First-principles data

Formula, System, Theory, Remark, Result
"vacant O site with 2 N occupying 2 adjacent O sites, near the amorphous HfO2/amorphous InGa3Zn2O8 interface", "depth in a-HfO2 = 0.2 Å, relative to interface 1", r2SCAN meta-GGA, one site in one model; the glass itself may hold the carrier; includes a wider rearrangement of the stack; the same calculation in HSE06 missed its lab check, "trap energy ET − EV for the +2/0 transition, with respect to the a-InGa3Zn2O8 valence band 1.71 eV"
Sn on Ga's site with added H near the interface of amorphous Al2O3 on amorphous InGa3Zn2O8, 0.7 Å into the amorphous InGa3Zn2O8 from interface 1, HSE06 hybrid DFT, one site in one model; one charge is only metastable; the glass itself may hold the carrier; an unsure charge correction; this method missed its lab check, "trap energy ET − EV for the +2/+1 transition, with respect to the a-InGa3Zn2O8 valence band 3.53 eV"